Computed values

LDA gives a sheet of BAs (space group P3m1) (3 layers) (remark: doubtful) a hole mass (harmonic mean over directions) of 0.146 m_e.